Simulation summary

Q: What does DFT (r2SCAN) give for Ga5PtCo4 (R-3m)?
A: The density is 10.40 g/cm³, the energy above competing phases is 44 meV/atom, the cohesive energy is 4.14 eV/atom and the states at Fermi level is 0.24 per eV per atom.